Calculated properties

| compound | case | functional | remark | isotropic hyperfine coupling constant of ¹⁷⁷Hf [MHz] | ¹⁷⁷Hf anisotropic hyperfine parameter b (A∥ = a + 2b) [MHz] |
|---|---|---|---|---|---|
| monoclinic hafnium oxide | complex of substitutional C on the O site and substitutional Ta on the Hf site, charge -2, spin 1/2, on the O site with 4 Hf at a mean 2.20 Å, about C1 symmetry, nucleus: Hf with 6 O at 2.06 to 2.27 Å and 1 C at 2.19 Å, 3.42 Å from the atom with the most spin | r2SCAN on HSE06 geometries | hardly checked against measurements for such a metal; the isotropic part lacks core polarization | 5.57 | -0.90 |